First-principles data

According to GGA-PBEsol, CuPN2 (I-42d) (+0.8% biaxial strain in the (100) plane) has a calculated Eg^dir of 2.006 eV. According to r²SCAN, Sc2Se3 (R-3) has a lattice parameter along the a axis of 6.697 Å, a cell parameter along the c axis of 19.12 Å, a ρ_calc of 4.385 g/cc and an average nearest-neighbor distance of 2.681 Å. In the lab, Sc2Se3 (Sc2S3 type, orthorhombic, Fddd) shows a density of 4.55 g/cm³ (298 K). At the PET-MAD-S 1.6+D3(BJ) (machine-learned potential) level, Sn4Se5S3 (Pm) shows a bulk modulus of 36 GPa. At the GGA-PBEsol level, AgCd2GaO4 (Ama2) shows a reflectivity at 589 nm of 13.76 %, a RI at 589 nm of 2.012, an imaginary refractive index (589 nm) of 0.509, a RI at 193 nm of 1.905 and an imaginary refractive index (193 nm) of 0.754. According to r²SCAN, Ti2Ta2Nb2C3 (C2/m) has a cell volume per atom of 13.7 Å3/atom. At the GW (G0W0@HSE06) level, Rb2CuAuCl2Br4 (I4/mmm, #139) shows a calculated energy gap of 1.40 eV. According to GGA-PBEsol, intermetallic Ag4Co (Ibam, #72) (+0.75% uniaxial deformation along [100]) has an average DOS within approximately ±0.2 eV of the Fermi level of 0.717 states/eV per atom, a spin polarization near the Fermi level of -58.94 %, a max. atomic spin moment ms of 1.650 Bohr magnetons, an E_strain of 0.152 meV per atom and a uniaxial tensile stress (negative in compression) of 0.368 GPa. According to r²SCAN, intermetallic Ta7V (Pmmm, #47) (biaxially strained by -1.6% in the (100) plane) has a longest V–neighbour distance in the first coordination sphere of 2.828 Å and an out-of-plane strain normal to (100) of 1.939 %.